Crystal & Symmetry & System & Method & Remark & Result & measured \\
\hline
AlBGa$_{2}$P$_{4}$ & P3m1, No. 156 & neutral gallium vacancy (site 1 of 2), 32-atom supercell & DFT (LDA) & - & theoretical E$_{gap}$ (HOMO-LUMO) 0.000 eV & - \\
rock-salt MgSe & - & substitutional tantalum on the magnesium site, 1 of 27 replaced & hybrid DFT (HSE06) & - & a 5.455 Å; average distance from the dopant site to its 6 nearest neighbors 2.713 Å; volume change per atom -0.098 % & - \\
Ni-Fe compound NiFe & P4/nmm, No. 129 & (100) slab, 7.3 Å slab & DFT (LDA) & doubtful: it includes the strain energy of another functional's geometry & surface energy γ 3.08 J/m2 & - \\
Cd2Zn3SSe4 & C2 & - & DFT (r2SCAN) & - & theoretical minimum direct band gap 1.558 eV & - \\
Ga$_{2}$Se$_{3}$ (gallium selenide) & I4$_{1}$md, No. 109 & - & hybrid DFT (HSE06) & - & theoretical width of the largest electronic gap close to E$_{F}$ 2.721 eV; theoretical E$_{gap}$ (HOMO-LUMO) 2.721 eV & Ga2Se3 (phase not stated): band gap 2.0 eV \\
Br$_{2}$ClIn & C2, No. 5 & nanosheet, layer number N = 1 & DFT (LDA) & - & conduction band minimum below the vacuum level 4.61 eV & - \\
Y-Rh-Au-Zn compound Y$_{3}$Rh$_{2}$AuZn$_{3}$ & P31m, No. 157 & neutral zinc vacancy, 27-atom supercell & DFT (LDA) & - & density of states N(E) averaged over approximately E$_{F}$ ± 0.4 eV 0.587 states/eV per atom & - \\
Ba$_{3}$Br$_{2}$Fe$_{2}$O$_{5}$ & I2$_{1}$3, No. 199 & substitutional fluorine on the oxygen site (4-fold site), 1 of 10 replaced & mBEEF & not the ground state & total magnetization of the cell 19 μB; largest atomic spin magnetic moment 3.956 μB & - \\